Simulation summary

Crystal	Symmetry	Case	Functional	Remark	Result
Li2YSbTe4	P2/m, monoclinic	-	GGA-PBEsol	-	volume per atom 27.5 Å³ per atom
hexagonal-diamond germanium	P63/mmc, hexagonal	uniaxial [1-100] strain of +1.5%	rSCAN	-	calculated band-gap energy 0.00 eV
AgSn2	Fm-3m, cubic	in the unit cell of CuSn2	GGA-PBEsol	-	lowest zone-centre optic mode frequency (negative when imaginary) 133.3 cm-1
K2NaIrH6	Fm-3m	-0.8% biaxial strain in the (110) plane	r²SCAN	without LO-TO splitting	maximum zone-center phonon frequency (no LO-TO splitting) 2049 cm-1
RbKMgH4	I4mm, tetragonal	at 20 gigapascals	PBEsol+D4	-	volume per atom 10.7 Å³ per atom
PdSbAs	Pmn21, orthorhombic	(001)-plane biaxial strain: +0.8%	SevenNet-0 (machine-learned potential)	doubtful: it relaxed to a cell whose proportions differ from the given one's by over 8%	volume per atom 22.0 Å³ per atom
WSi	P213, cubic	-	GGA-PBEsol	-	N(E) within ~0.2 eV of EF 0.578 states/eV per atom
Sc4GeSe2Te	P2/m, monoclinic	-	MACE-MPA-0 (machine-learned potential)	-	lowest zone-centre optic mode frequency (negative when imaginary) 73.19 cm-1